| Formula | Symmetry | Method | Remark | B0 [GPa] |
|---|---|---|---|---|
| Bi2Pd | I4/mmm | DFT-r2SCAN | - | 55 |
| KLi2P | R-3m, no. 166 | DFT-PBEsol | - | 24 |
| CaRuZn2 | P4/mmm | DFT-HSE06 | - | 83 |
| Ba4Cd2BiAsSb2 | Pm, no. 6 | PET-MAD-S 1.6 (machine-learned potential) | - | 30 |
| RbLi2InCl6 | R-3 | PET-MAD-S 1.6 (machine-learned potential) | - | 17 |
| Sr3In | P4/mmm, no. 123 | PET-OMAD-S (machine-learned potential) | - | 16 |
| ordered CdS0.25Se0.5Te0.25 | Cmmm, no. 65 | DFT-PBEsol | - | 69 |
| NaZr2SbTe2 | R-3m, no. 166 | DFT-PBEsol | - | 50 |
| ordered In1.5Ga0.5S2Te | P1, no. 1 | DFT-PBEsol | - | 21 |
| BaScCuSe3 | Cmcm, no. 63 | PET-MAD-S 1.6 (machine-learned potential) | - | 52 |
| MgZn6Se7 | R3m, no. 160 | PET-OMat-S (machine-learned potential) | - | 54 |
| V2MoIr | P4/mmm | DFT-PBEsol | - | 271 |
| GaAlAsBi | P3m1, no. 156 | PET-OMAD-S (machine-learned potential) | - | 49 |
| Ti2FeIr2PtAl2 | P-4m2, no. 115 | MACE-MPA-0 (machine-learned potential) | - | 218 |
| TaW2CN2 | Amm2, no. 38 | DFT-PBEsol | - | 386 |
| Cd4SnTe5 | I4/mmm, no. 139 | DFT-PBEsol | - | 54 |
| Nb4Au | I4/m, no. 87 | PET-OMAD-S (machine-learned potential) | - | 166 |
| Zn3Ag3Al2 | P-62m, no. 189 | PET-OMAD-S (machine-learned potential) | doubtful: the cell is unstable against strain in DFT | 87 |
| Sc6In2O | Fm-3m, no. 225 | DFT-PBEsol | - | 83 |
| Rb4HI3 | Cmmm, no. 65 | MACE-MPA-0 (machine-learned potential) | - | 11 |
| Ca2MgBiAs | Cmc21, no. 36 | DFT-PBEsol | - | 41 |
| HfFeCoGa | F-43m, no. 216 | PET-OMat-S (machine-learned potential) | - | 172 |
| MgYAu2Hg2 | P-3m1 | PET-OMAD-S (machine-learned potential) | - | 85 |
| Sr2PdCuAs2 | P-6m2, no. 187 | DFT-PBEsol | - | 69 |